[HSE06 on r2SCAN+rVV10 geometries] M-phase (P21/c) Hf₀.₅Zr₀.₅O₂ (010) film with 6 layers of metal ions and vacuum on both sides, Hf and Zr on alternating planes, each surface covered with 1 HF per 27 Å² cell (remark: this method missed its lab check; sensitive to the arrangement of H; the k-mesh can miss a band edge): E_vac − E_VBM(bulk) averaged over both surfaces = 8.59 eV
[r2SCAN+rVV10] isolated slab with 8 metal-atom layers built from bulk ferroelectric Pca21 ZrO₂ in the (110) orientation, P ∥ c, 1 NH₃(ads) per face, 37 Å² cell (remark: not checked against measurements; sensitive to the arrangement of H; the k-mesh can miss a band edge): average ionization potential of the two surfaces = 5.91 eV, average electron affinity (EA) of the top and bottom surfaces = 1.69 eV, computed band gap (counting any surface states) = 4.21 eV